First-principles data

| compound | symmetry | functional | bulk modulus K [GPa] |
|---|---|---|---|
| SnAg5 | #155 | PET-MAD-S 1.6 (machine-learned potential) | 85 |
| InCsBr2 | #166 | DFT-PBEsol | 17 |
| InAgPt2 | #123 | DFT (LDA) | 207 |
| Pd2RuMg | #123 | DFT-PBEsol | 173 |
| Bi4SnSe7 | #164 | DFT (LDA) | 49 |
| RhMoNb6 | #65 | PET-MAD-S 1.6 (machine-learned potential) | 152 |
| Cd4SSeTe2 | I-42m | PET-MAD-S 1.6 (machine-learned potential) | 44 |
| wurtzite-derived Mg2SbN3 | Cmc21 | DFT-PBEsol | 121 |
| Y3Ag2AuCu3In3 | Imm2 | PET-MAD-S 1.6 (machine-learned potential) | 77 |
| ScBi3Se4Te2 | Cm | MACE-MPA-0+D3(BJ) (machine-learned potential) | 29 |
| YCaAsS | #160 | DFT-PBEsol | 66 |
| Sb2Se | #129 | HSE06+D3(BJ) | 42 |
| CuAu3In8 | Pm-3m | DFT (r2SCAN) | 72 |
| LuNbO4 (lutetium orthoniobate) | #216 | SevenNet-0 (machine-learned potential) | 65 |
| CaTa2O6 | P-31m | DFT-PBEsol | 112 |
| SnCa6S8 | #225 | DFT-PBEsol | 53 |
| BaCa2Te3 | #164 | PET-OMAD-S (machine-learned potential) | 35 |
| InCu4Re | #216 | PET-OMat-S (machine-learned potential) | 156 |
| In2AlZn3Y3La3 | #44 | MACE-MPA-0 (machine-learned potential) | 52 |
| Ga4V2Ti | #139 | DFT-PBEsol | 145 |
| NaCsTa2S4 | P-3m1 | PET-MAD-S 1.6 (machine-learned potential) | 77 |
| Cu2Ir | #164 | DFT-PBEsol | 233 |
| LaScSe2 | P4/mmm | PET-OMat-S (machine-learned potential) | 68 |
| Co3MnLa2Ge4 | #21 | PET-OMat-S (machine-learned potential) | 86 |
| Ir3RuSc4 | #139 | PET-OMat-S (machine-learned potential) | 161 |
| SnNb5 | #65 | MACE-MPA-0 (machine-learned potential) | 179 |
| Cd2CuTi2Zr | #139 | MACE-MPA-0 (machine-learned potential) | 93 |
| InKS2 | #160 | DFT-PBEsol | 48 |
| ZnNiAuHf | #216 | hybrid DFT (HSE06) | 150 |
| Ti5C2N3 | #187 | DFT-PBEsol | 255 |
| CuAuNa2Te2 | #187 | MACE-MPA-0 (machine-learned potential) | 35 |
| SnAgY2 | #38 | MACE-MPA-0 (machine-learned potential) | 54 |